PBEsol+D3 predicts that RbSn2Sb3O12 [R-3] has a hole effective mass mh* harmonically averaged over directions of 5.284 m_e.